Task: estimate the PET-OMat-S (machine-learned potential) result for Ni substituting for Ru in Ta2RuCo5 (space group Cmmm) (1 in 4).
Answer: ΔE_sub -0.3 eV

Q: What does LDA give for Br_I (site 2 of 3) in hexagonal Ta3TeI7 (space group P63mc, no. 186) (1/28 substitution) (remark: doubtful: it includes the strain energy of another functional's geometry)?
A: The ΔE_sub is -0.5 eV.

Task: estimate the r²SCAN result for Cd_Al (site 1 of 2) in triclinic Ti2Ru5Al3 (space group P-1, no. 2) (1/9 substitution).
Answer: ΔE_sub 3.0 eV

Q: What does optB88-vdW give for Ge_Al in trigonal ScNiAl (space group P31m, no. 157) (1/9 substitution) (remark: doubtful: it includes the strain energy of another functional's geometry)?
A: The ΔE_sub is -0.1 eV.

Q: What does PET-OMAD-S (machine-learned potential) give for Mg_In in trigonal Hf2Pd3In (space group P-3m1, no. 164) (1/6 substitution)?
A: The ΔE_sub is 0.0 eV.

Q: What does r²SCAN give for Ni substituting for Pt in BaTiPt (space group P4/nmm) (1 in 8)?
A: The ΔE_sub is 2.0 eV.

Q: What does PBEsol give for Ge_P (site 1 of 2) in monoclinic In3PAs2 (space group Pm, no. 6) (1/4 substitution)?
A: The ΔE_sub is 1.2 eV.

Task: estimate the r²SCAN result for Ge_As (site 4 of 5) in monoclinic In7GaAs5Sb3 (space group Pm, no. 6) (1/10 substitution).
Answer: ΔE_sub 1.2 eV